First-principles data

DFT-HSE06 predicts that the point defect La(Zr) in monoclinic ZrO2 (charge +2, spin 3/2, about C1 symmetry, nucleus: Zr with 7 O at 2.03 to 2.33 Å, 5.72 Å from the atom with the most spin) (remark: a lower, rearranged state exists; the isotropic part is numerically unsure by about 3 MHz; the isotropic part lacks core polarization) has a principal ⁹¹Zr hyperfine value (smallest in size) of -1.36 MHz, a principal ⁹¹Zr hyperfine value (middle in size) of -1.44 MHz and a principal ⁹¹Zr hyperfine value (largest in size) of -5.64 MHz.